monoclinic aluminium orthoborate (AlBO3) in C2/m, temperature: 300 by r²SCAN => lattice thermal conductivity along c at 300 K by the Boltzmann equation in r2SCAN 54.89 W/(m K)